At the transition-state theory on HSE06-D3(BJ)//r2SCAN+rVV10 with a ωB97M-V cluster correction level, the reaction Ta-O-H* + ZnEt2 → Ta-O-ZnEt* + C2H6 (next cycle's ligand exchange; following O-H* + TaCl5 → O-TaCl4* + HCl and then O-TaCl4* + H2O → O-TaCl3(OH)* + HCl and then O-TaCl3(OH)* + H2O → O-TaCl2(OH)2* + HCl and then O-TaCl2(OH)2* + H2O → O-TaCl(OH)3* + HCl and then O-TaCl(OH)3* + H2O → O-Ta(OH)4* + HCl; the grafted Ta is bonded to one O and one OH of the surface) on α-cristobalite SiO2(101) with 4.9 single silanols per nm² (1.63 nm² cell) (remark: r2SCAN+rVV10 missed its lab check on barriers) shows a log10 reaction rate (s⁻¹ per free site, from the gas, 1 Torr, 200 °C) of 4.2, a log10 reaction rate (s⁻¹ per free site, from the gas, 1 Torr, 300 °C) of 3.4, a log10 reaction rate (s⁻¹ per free site, from the gas, 1 Torr, 400 °C) of 2.9, a log10 of the rate constant (s⁻¹) for reaction from the adsorbed state at 100 °C of 8.3, a log10 of the rate constant (s⁻¹) for reaction from the adsorbed state at 200 °C of 9.2 and a log10 of the rate constant (s⁻¹) for reaction from the adsorbed state at 300 °C of 9.7.
At the transition-state theory on HSE06-D3(BJ)//r2SCAN+rVV10 level, the etch step (*Ge)SiH3 + HCl(g) → *GeH + SiH3Cl(g) (HCl breaking the last Si-Ge back bond) on hydrogen-terminated germanium (111) with one Ge-H bond per top-layer atom (1.25 nm² surface cell) (remark: r2SCAN+rVV10 missed its lab check on barriers) shows a log10 reaction rate (s⁻¹ per free site, from gas, 1 Torr, 25 °C) of -18.6, a log10 reaction rate (s⁻¹ per free site, from gas, 1 Torr, 250 °C) of -9.7, a log10 reaction rate (s⁻¹ per free site, from gas, 1 Torr, 600 °C) of -4.9, a log10 of the rate constant in s⁻¹ for reaction from the adsorbed state at 25 °C of -12.5 and a log10 of the rate constant in s⁻¹ for reaction from the adsorbed state at 250 °C of -2.5.